Computed values

| formula | symmetry | theory | calculated minimum vertical gap between the valence and conduction bands [eV] |
|---|---|---|---|
| B2AsP | P-4m2, No. 115 | r²SCAN+rVV10 | 1.46 |